{"formula": "Ru", "sg": "P63/mmc, no. 194", "case": "suspended (11-20)-oriented film, 0.41 nm in thickness,, 3 atomic layers, 300 K, current along [1-100]", "xc": "PBEsol on rescaled r²SCAN geometries", "remark": "not checked against measurements; functionals differ widely on its moments", "ballistic Landauer conductance per width [G₀/nm]": 5.52, "ballistic conductance per unit area [×10¹⁵ S/m²]": 1.06, "ballistic conductance per unit area relative to bulk": 0.747, "conductivity normalised by its bulk value at the same constant τ": 0.362}
{"formula": "CoSi2", "sg": "Fm-3m, no. 225", "case": "suspended (110)-oriented film, 0.75 nm in thickness,, 4 atomic layers, with 5 O atoms/nm² adsorbed in an ordered layer on the top face, 300 K, current along [1-10]", "xc": "RPBE on rescaled r²SCAN geometries", "remark": "not checked against measurements", "ballistic-limit G/W (chemical potential shift Δμ = -0.2 eV) [G₀/nm]": 6.56, "ballistic-limit G/W (chemical potential shift Δμ = -0.1 eV) [G₀/nm]": 6.18, "ballistic-limit G/W (chemical potential shift Δμ = +0.1 eV) [G₀/nm]": 6.29, "ballistic-limit G/W (chemical potential shift Δμ = +0.2 eV) [G₀/nm]": 6.33}